Simulation summary

bare Ru(0001) surface, reaction HfI4 → HfI3* + I* at a full inhibitor layer of pyridine (bound by pyridine → pyridine*; 2.5 per nm²), less one molecule per cell,, 1.57 nm² cell, gas at 10 Pa by transition-state theory on optB88-vdW//r2SCAN+rVV10 (remark: not checked against measurements; other bonds change too; the inhibitors move aside, over an unknown barrier; with estimated vibrations) -> Arrhenius activation energy of the reaction from the adsorbed state (250 °C) 0.28 eV, log10 of the rate constant of the reaction from the adsorbed state in s⁻¹ (250 °C) 10.4, log10 of the reverse rate constant in s⁻¹ (250 °C) 11.3, log10 of the forward rate per site in s⁻¹, ignoring the reverse reaction (250 °C) 3.9
the reaction CH2NH2* → CH2* + NH2* on Cu(111) by r2SCAN+rVV10//rev-vdW-DF2 (remark: the same calculation in rev-vdW-DF2 missed its lab check) -> activation barrier from the adsorbed reactant 1.30 eV
tetragonal (P42/nmc) HfO2 with Ca on 3.12% of the cation sites and compensating vacancies on 1.56% of the O sites, clamped to the polar phase's (111) plane at +2% biaxial strain, in its own lowest orientation, one quasi-random Hf31CaO63 cell by r2SCAN+rVV10 (remark: the tetragonal cell is distorted, and is tetragonal only on average) -> effective coordination number of Ca 6.0, mean bond length of Ca 2.320 Å, effective coordination number of Hf 6.5, mean bond length of Hf 2.128 Å, effective coordination number of O 3.3, mean bond length of O 2.133 Å
wurtzite AlN co-doped with Mg (16.7% of cation sites) and Si (16.7% of cation sites), (0001) film at 0% biaxial strain, one quasi-random Al32Mg8Si8N48 cell, single domain by LDA (remark: the same calculation in r2SCAN+rVV10 missed its lab check) -> piezoelectric constant d33,f of a clamped film (along its normal) 4.71 pm/V